First-principles data

Sc<sub>2</sub>BiAlO<sub>6</sub> in No. 146 | DFT (PBEsol) | energy of formation -2.8 eV per atom
Ni3Sn2Sb2 in C2/m, +2% biaxial strain in the (001) plane | DFT (PBE) | density of states within about 0.2 eV of the Fermi level 0.469 states/eV per atom | energy relative to the unstrained cell 6.839 meV/atom | mean in-plane stress, positive in tension 2.801 GPa